formula	case	theory	remark	result
polar orthorhombic (Pca21) Hf₀.₅Zr₀.₅O₂ with Y on 12.5% of the cation sites and Ta on 12.5% of the cation sites	stress-free, one quasi-random Hf12Zr12Y4Ta4O64 cell	r2SCAN+rVV10	-	effective coordination number around Ta 6.4; mean bond length of tantalum atoms 2.040 Å; effective coordination number around O 3.3; mean bond length of oxygen atoms 2.132 Å
non-polar orthorhombic (Pbcn) HfO2 with Ta on 3.12% of the cation sites and N on 1.56% of the anion sites	stress-free, one quasi-random Hf31TaO63N cell	r2SCAN+rVV10	-	effective coordination number around Ta 5.4; mean bond length of tantalum atoms 1.994 Å; effective coordination number around Hf 5.8; mean bond length of hafnium atoms 2.082 Å; effective coordination number around O 2.9; mean bond length of oxygen atoms 2.080 Å
Ta/N co-substituted tetragonal HfO₂ of space group P42/nmc, with Ta on 6.25% of cation sites and N on 3.12% of anion sites	stress-free, one quasi-random Hf30Ta2O62N2 cell	r2SCAN+rVV10	the tetragonal cell is distorted, and is tetragonal only on average	effective coordination number around Ta 5.0; mean bond length of tantalum atoms 1.975 Å; effective coordination number around Hf 6.5; mean bond length of hafnium atoms 2.129 Å; effective coordination number around O 3.2; mean bond length of oxygen atoms 2.121 Å
tetragonal (P42/nmc) Hf₀.₅Zr₀.₅O₂ co-doped with 6.25 at.% Ga and 6.25 at.% Ta (cation basis)	stress-free, one quasi-random Hf14Zr14Ga2Ta2O64 cell	r2SCAN+rVV10	the tetragonal cell is distorted, and is tetragonal only on average	effective coordination number around Ta 6.1; mean bond length of tantalum atoms 2.021 Å; effective coordination number around O 3.1; mean bond length of oxygen atoms 2.103 Å